Simulation summary

Within rev-vdW-DF2, CN on Si-terminated t-WSi₂(112) (1.24 nm² cell) (remark: the surface itself rearranges) is found to have a work function (4.8 per nm²) of 6.82 eV, a mean Bader charge per adsorbate (4.8 per nm²) of -0.98 e, a work function (9.6 per nm²) of 7.44 eV and a mean Bader charge per adsorbate (9.6 per nm²) of -1.28 e.

O_S in free-standing monolayer 2H-MoS₂ under 2% biaxial tensile strain was studied in rev-vdW-DF2, where its most stable charge with Fermi level in mid gap equals 0.00 e.

Within HSE06 on r2SCAN+rVV10 geometries, Mg-doped polar orthorhombic HfO₂ (Pca2₁) with Mg on 3.12% of cation sites and charge-compensating vacancies on 1.56% of O sites ((111) film at +1% biaxial strain, one quasi-random Hf31MgO63 cell, lowest unconstrained path found for polarization reversal in 32 formula units) (remark: not checked against measurements) is found to have a switching barrier of 65.2 meV per formula unit.

Within scalar-relativistic ωB97M-V, an isolated pair of neutral He and B atoms (lowest electronic state found, relative to the separate atoms) (remark: not checked against measurements) is found to have an interaction energy (0.6 Å apart) of 24.14 eV, an interaction energy (0.7 Å apart) of 14.08 eV, an interaction energy (0.8 Å apart) of 8.598 eV, an interaction energy (0.9 Å apart) of 5.583 eV, an interaction energy (1 Å apart) of 3.876 eV and an interaction energy (1.1 Å apart) of 2.851 eV.

Within HSE06-D3(BJ)//r2SCAN+rVV10 with a ωB97M-V cluster correction, the reaction GeCl2(g) → GeCl2* (addition to dangling bonds; the Ge atom bridges the two sites) at the two atoms of one dimer (bare Ge and bare Ge) on otherwise H-terminated Ge(001)-(2×1) (2.56 nm² cell) (remark: not checked against measurements; one of the step's bonds has already formed) is found to have an adsorption energy before reaction (negative if bound) of -1.23 eV.

Within r2SCAN+rVV10, HfCl₄ on fluorinated α-Al₂O₃(0001) with 5.1 nm⁻² terminal F and 5.1 nm⁻² bridging F (coverage 0.73 per nm², intact) is found to have a net Bader charge on the adsorbate of 0.02 e and a vacuum level shift on adsorption of -0.56 eV.

A Co-on-Al substitution in monoclinic Al₇ScN₈ in Cm, No. 8 (an ordered alloy, on the 2a site with 4 N neighbours at a mean 1.91 Å, with the pure elements as reservoirs) was studied in r2SCAN with HSE06 band edges (remark: not checked against measurements), where its formation energy with Fermi level in mid gap equals 4.21 eV and its most stable charge with Fermi level in mid gap equals -1 e.

Within r2SCAN, Sb on Te's site at the intrinsic stacking fault on (111) in CdTe in F-43m (charge -1) is found to have a Bader charge of Sb (on the site nearest the fault plane) of -0.49 e, a distance from Sb to its nearest atom (on the site nearest the fault plane) of 2.733 Å, a Bader charge of Sb (far from the fault) of -0.48 e and a distance from Sb to its nearest atom (far from the fault) of 2.73 Å.

the aqueous cleavage of the Ti-N bond of Ti(OH)3-NHTi(OH)3 (a cluster model of the oxidised surface of a nitride of Ti) by HF2⁻ with NH4⁺ (3 further explicit waters, etchant at 1 mol/L, its parts already together, a path on which the metal first binds the new group) was studied in PBE0-D3(BJ)/SMD//B3LYP-D4 (remark: this method missed its lab check; includes the metal's uptake of water; the metal may hold too few waters; forms with a further bridge, which can be much lower, were left out), where its Gibbs energy of the reactant complex relative to the separated reactants (25 °C) equals -10.4 kJ/mol, its Gibbs energy of the first transition state relative to the separated reactants (Ti-F forms and H transfer, 25 °C) equals 19.8 kJ/mol, its Gibbs energy of the first intermediate relative to the separated reactants (with the bond whole and a new group other than water on the metal, 25 °C) equals -53.1 kJ/mol, its Gibbs energy of the second transition state relative to the separated reactants (Ti-F forms, 25 °C) equals -30.0 kJ/mol, its Gibbs energy of the second intermediate relative to the separated reactants (with the bond whole and a new group other than water on the metal, 25 °C) equals -69.0 kJ/mol and its Gibbs energy of the third transition state relative to the separated reactants (Ti-N breaks, 25 °C) equals -48.1 kJ/mol.

H migration at Rh(111) (toward the bulk) (1.8 H atoms/nm², from its most stable site on the surface to that up to 2.15 Å deep, no tunneling) was studied in RPBE + harmonic transition-state theory on rescaled rev-vdW-DF2 geometries and vibrations, where its log10 of the rate constant in s⁻¹ (200 °C) equals 5.2, its log10 of the rate constant in s⁻¹ (300 °C) equals 6.6 and its log10 of the rate constant in s⁻¹ (400 °C) equals 7.5.

the aqueous [Co(CH₂N₅)(H₂O)₅]²⁺ ion (octahedral, quintet, ligand bound by 1 ring N; ligand, in any protonation state: 5-aminotetrazolate) was studied in ωB97M-V/SMD//B3LYP-D4 with no outer waters (remark: a ligand is largely a radical, so the oxidation state is only formal), where its Wiberg bond order from Co to the ligand's ring N equals 0.19, its lowest Wiberg bond order from Co to water equals 0.14 and its highest Wiberg bond order from Co to water equals 0.17.

Within binary-encounter-Bethe (BEB) theory on Hartree-Fock orbitals with an ωB97M-V threshold, gaseous HfCl3(StBu) (name: (tert-butanethiolato)trichlorohafnium) (remark: not checked against measurements; Hartree-Fock's electronic state may differ from DFT's) is found to have a total electron-impact ionization cross section at 10 eV of 0.128 Å², a total electron-impact ionization cross section at 12 eV of 0.617 Å², a total electron-impact ionization cross section at 15 eV of 2.86 Å², a total electron-impact ionization cross section at 20 eV of 9.03 Å², a total electron-impact ionization cross section at 30 eV of 17.5 Å² and a total electron-impact ionization cross section at 50 eV of 24.4 Å².

Cl on S's site next to N on S's site in 2H-WS2 in P63/mmc (2H polytype, at the measured lattice, charge 0, atom: W with 1 N at 2.01 Å, 4 S at 2.39 to 2.40 Å and 1 Cl at 2.52 Å, 2.0 Å from the defect) was studied in HSE06 ΔSCF on r2SCAN geometries (remark: such values missed their lab check, which had only other elements), where its core-level W 4f binding-energy shift (relative to the perfect crystal) equals 0.31 eV.

Within r2SCAN molecular dynamics, one impact of a neutral 25 eV He atom on clean W(100) (incident along the normal, on a line that passes 0.77 Å from W at the top and 1.23 Å from W 1.5 Å below the top, slab at 0 K) (remark: one trajectory, not a mean) is found to have a greatest depth of the He (below the host's highest atom, negative above it) of -0.10 Å, a closest approach of the projectile to any W atom of 1.01 Å and a greatest recoil energy of any of the slab's W atoms of 1.67 eV.

Within transition-state theory on optB88-vdW//r2SCAN+rVV10, tetrakis(dimethylamido)hafnium adsorbed on a full inhibitor layer of pivalic acid (bound by tBuCOOH + OH* → C5H9O2* + H2O; 2.8 per nm²), less one molecule per cell, on amorphous SiO2 with 4.1 OH per nm² (1.45 nm² cell, gas at 10 Pa) (remark: not checked against measurements; one patch of a glass that a learned potential made; the slab has a lower form; with estimated vibrations) is found to have a log10 of the equilibrium fractional coverage by the intact molecule, ignoring reactions (250 °C) of -3.4.

A substitutional Ta impurity in diamond cubic Si (charge -1, 2 unpaired electrons, no free-carrier scattering) was studied in PBEsol (partly with r2SCAN force constants) + T-matrix and Boltzmann transport (remark: the same calculation in r2SCAN missed its lab check on dopants that give free carriers; leaves out scattering by the defect's spin or reorientation; rough, as it's largely extrapolated to long waves; from a small supercell, whose images affect the defect strongly), where its lattice thermal conductivity at 300 K (1e21 defects/cm³) equals 13.5 W/(m K).